Computed values

| compound | space group | system | functional | result |
|---|---|---|---|---|
| NbSe$_{2}$Br$_{2}$ | P$\bar{1}$ | - | r2SCAN+rVV10 | r2SCAN-BTE phonon thermal conductivity at 300 K, maximised over all directions 6.12 W/m-K |
| calcite-type InBO3 | R-3c | - | r2SCAN | r2SCAN-BTE phonon thermal conductivity at 300 K, maximised over all directions 16.68 W/m-K |
| BaSb$_{2}$O$_{6}$ | P$\bar{3}$1m | - | r2SCAN | r2SCAN-BTE phonon thermal conductivity at 300 K, maximised over all directions 10.64 W/m-K |
| CaSc$_{2}$O$_{4}$ (calcium scandium oxide) | Pnma | - | r2SCAN | r2SCAN-BTE phonon thermal conductivity at 300 K, maximised over all directions 11.41 W/m-K |
| LaScGe$_{2}$O$_{7}$ | C2 | - | r2SCAN | r2SCAN-BTE phonon thermal conductivity at 300 K, maximised over all directions 4.75 W/m-K |
| Mg$_{2}$SnGeN$_{4}$ | Pc | temperature: 300 | r2SCAN | r2SCAN-BTE phonon thermal conductivity at 300 K, maximised over all directions 46.71 W/m-K; directionally averaged lattice thermal conductivity κ$_{l}$ at 300 K for a monoisotopic composition (Peierls–Boltzmann equation, r2SCAN) 48.11 W/m-K; relative weight of four-phonon processes in the scattering of heat-conducting phonons at 300 K (r2SCAN Boltzmann transport) 2.1 %; phonon mean free path at 50% cumulative lattice thermal conductivity at 300 K (BTE, r2SCAN) 387.0 nm; lattice thermal conductivity along the a axis at 300 K from the Boltzmann transport equation with r2SCAN 43.16 W/m-K; r2SCAN lattice thermal conductivity κ$_{L}$ in the b direction at 300 K from the phonon Boltzmann equation 44.37 W/m-K |
| Ag$_{2}$MgGeTe$_{4}$ | I$\bar{4}$ | - | r2SCAN+rVV10 | r2SCAN-BTE phonon thermal conductivity at 300 K, maximised over all directions 0.93 W/m-K |
| ZrSe$_{3}$ (zirconium selenide) | P2$_{1}$/m | - | r2SCAN+rVV10 | r2SCAN-BTE phonon thermal conductivity at 300 K, maximised over all directions 7.98 W/m-K |
| MgZn$_{3}$Te$_{4}$ (magnesium zinc telluride) | I$\bar{4}$2m | - | r2SCAN | r2SCAN-BTE phonon thermal conductivity at 300 K, maximised over all directions 12.77 W/m-K |
| delafossite AgAlO$_{2}$ | R$\bar{3}$m | - | r2SCAN | r2SCAN-BTE phonon thermal conductivity at 300 K, maximised over all directions 45.93 W/m-K |
| Rb$_{2}$Zn$_{3}$S$_{4}$ (rubidium zinc sulfide) | Ibam | - | r2SCAN | r2SCAN-BTE phonon thermal conductivity at 300 K, maximised over all directions 1.80 W/m-K |
| Cu$_{2}$In$_{2}$TeS$_{3}$ | C2 | - | r2SCAN+rVV10 | r2SCAN-BTE phonon thermal conductivity at 300 K, maximised over all directions 6.87 W/m-K |
| LuWN$_{2}$ (lutetium tungsten nitride) | P$\bar{1}$ | temperature: 300, grain: 20 | r2SCAN+rVV10 | r2SCAN-BTE phonon thermal conductivity at 300 K, maximised over all directions 18.09 W/m-K; directionally averaged lattice thermal conductivity κ$_{l}$ at 300 K for a monoisotopic composition (Peierls–Boltzmann equation, r2SCAN) 16.11 W/m-K; relative weight of four-phonon processes in the scattering of heat-conducting phonons at 300 K (r2SCAN Boltzmann transport) 4.3 %; phonon mean free path at 50% cumulative lattice thermal conductivity at 300 K (BTE, r2SCAN) 56.8 nm; lattice thermal conductivity along the a axis at 300 K from the Boltzmann transport equation with r2SCAN 17.97 W/m-K; r2SCAN lattice thermal conductivity κ$_{L}$ in the b direction at 300 K from the phonon Boltzmann equation 16.48 W/m-K |
| BiInTe | Pnma | - | r2SCAN | r2SCAN-BTE phonon thermal conductivity at 300 K, maximised over all directions 4.40 W/m-K |
| HoBiO3 | R3c | - | r2SCAN | r2SCAN-BTE phonon thermal conductivity at 300 K, maximised over all directions 3.47 W/m-K |
| Cd$_{2}$Sn$_{2}$AsP$_{3}$ | C2 | - | r2SCAN+rVV10 | r2SCAN-BTE phonon thermal conductivity at 300 K, maximised over all directions 12.74 W/m-K |
| CuZn$_{2}$GaS$_{4}$ (copper zinc gallium sulfide) | I$\bar{4}$2m | - | r2SCAN | r2SCAN-BTE phonon thermal conductivity at 300 K, maximised over all directions 16.80 W/m-K |
| wurtzite GaP | - | - | r2SCAN+rVV10 | r2SCAN-BTE phonon thermal conductivity at 300 K, maximised over all directions 114.10 W/m-K |
| MgTeO$_{4}$ | P2/c | - | r2SCAN | r2SCAN-BTE phonon thermal conductivity at 300 K, maximised over all directions 16.95 W/m-K |
| Cu$_{2}$InAlTe$_{4}$ (copper indium aluminum telluride) | I$\bar{4}$ | - | r2SCAN+rVV10 | r2SCAN-BTE phonon thermal conductivity at 300 K, maximised over all directions 8.50 W/m-K; increase in lattice thermal conductivity on isotopic purification at 300 K (dispersion-corrected r2SCAN) 1.49 % |
| InSiO$_{3}$ | P$\bar{3}$1m | - | r2SCAN | r2SCAN-BTE phonon thermal conductivity at 300 K, maximised over all directions 23.09 W/m-K |
| GaAl3O6 | P-1 | - | r2SCAN | r2SCAN-BTE phonon thermal conductivity at 300 K, maximised over all directions 25.22 W/m-K |
| ZrMo$_{2}$O$_{8}$ (zirconium molybdenum oxide) | C2/m | - | r2SCAN+rVV10 | r2SCAN-BTE phonon thermal conductivity at 300 K, maximised over all directions 2.83 W/m-K |
| BaTa$_{2}$O$_{6}$ (barium tantalum oxide) | Pbam | temperature: 300, grain: 20 | r2SCAN | r2SCAN-BTE phonon thermal conductivity at 300 K, maximised over all directions 9.10 W/m-K; directionally averaged lattice thermal conductivity κ$_{l}$ at 300 K for a monoisotopic composition (Peierls–Boltzmann equation, r2SCAN) 4.70 W/m-K; relative weight of four-phonon processes in the scattering of heat-conducting phonons at 300 K (r2SCAN Boltzmann transport) 7.1 %; phonon mean free path at 50% cumulative lattice thermal conductivity at 300 K (BTE, r2SCAN) 8.4 nm; lattice thermal conductivity along the a axis at 300 K from the Boltzmann transport equation with r2SCAN 2.63 W/m-K; c-axis κ$_{lat}$ at 300 K from first-principles Boltzmann transport (r²SCAN) 9.10 W/m-K |